CoMgO2 [Ama2, No. 40] / rigid-ion Morse (force field) / isotropic shear modulus μ (Hill approximation): 18.42 GPa / Hill Young's modulus EH: 52.26 GPa
cubic perovskite lead titanate / PBE / isotropic shear modulus μ (Hill approximation): 90.80 GPa / Hill Young's modulus EH: 231.9 GPa / C11: 284.4 GPa / C12: 118.0 GPa / C44: 96.25 GPa [experiment: C11 234 GPa (cubic paraelectric, 783 K), C44 62 GPa (cubic paraelectric, 783 K); PbTiO3 (P4mm): Young's modulus 81 GPa (298 K)]
HfAlC2 [P4/mmm] / PET-OMat-S (machine-learned potential) / isotropic shear modulus μ (Hill approximation): 120.8 GPa / Hill Young's modulus EH: 301.4 GPa / C11: 398.7 GPa / C12: 96.53 GPa / C13: 113.5 GPa / C33: 350.7 GPa
wurtzite cadmium telluride / PBEsol / isotropic shear modulus μ (Hill approximation): 13.72 GPa / Hill Young's modulus EH: 37.01 GPa / C11: 59.98 GPa / C12: 33.66 GPa / C13: 27.50 GPa [experiment: CdTe (F-43m): shear modulus 14 GPa (polycrystal, 298 K), Young's modulus 36.5 GPa (polycrystal, 298 K, hot-pressed Irtran)]